magnesium monoxide, substitutional platinum impurity at the magnesium site, charge +1, spin 1/2, about D4h symmetry; PBEsol on HSE06 geometries; total magnesium spin population: 0.02 electrons; total oxygen spin population: 0.42 electrons; total platinum spin population: 0.56 electrons